CoNi3Pt2 (space group C2/m) by r²SCAN => enthalpy of formation -0.1 eV/atom
SrCa2AlO4F (space group I4/mcm) by PBEsol, at the ground state's structure => estimated energy separation from the Ce³⁺ 5d state to the conduction band minimum 1.18 eV